Calculated properties

## Sr2WO4S (P21/c)
r²SCAN results
calculated minimum direct band gap: 2.00 eV

## ScC3Bi4 (P3m1)
r2SCAN+rVV10 results
formation energy: -0.11 eV/atom